First-principles data

M08-SO run on LaSeO3F (P-1), -3% uniaxial strain along [001] finished: theoretical smallest direct gap = 8.710 eV